Calculated properties

- B2 FeCo (space group Pm3̄m, #221), osmium dopant on an iron site (Os_{Fe}), 1 in every 16 substituted: PBEsol+DMFT maximum PM-phase persistent d-shell moment 2.441 μB, instantaneous d-shell moment (maximum over sites) 2.699 μB
- V2Ru3 (space group I4/mmm), Ti substituting for V, 1 in 10: PBEsol+DMFT maximum PM-phase persistent d-shell moment 0.131 μB, instantaneous d-shell moment (maximum over sites) 1.783 μB
- IrMg₄Ca (space group Pmma, #51), iron dopant on an iridium site (Fe_{Ir}), 1 in every 4 substituted: PBEsol+DMFT maximum PM-phase persistent d-shell moment 1.907 μB, instantaneous d-shell moment (maximum over sites) 2.164 μB
- alpha-osmium tetraphosphide (space group P2₁/c, #14), cobalt dopant on an osmium site (Co_{Os}), 1 in every 6 substituted: PBEsol+DMFT maximum PM-phase persistent d-shell moment 0.090 μB, instantaneous d-shell moment (maximum over sites) 1.249 μB